With HISS+SOC, we obtain for the (110) surface of MgTaPt2 (space group P4/mmm) (6.1 Å film) a computed band-gap energy of 0.00 eV.
With PBEsol, we obtain for the (010) NTiZr surface (space group C2/m, no. 12) (d_slab = 6.3 Å) a surface formation energy of 2.47 J m⁻².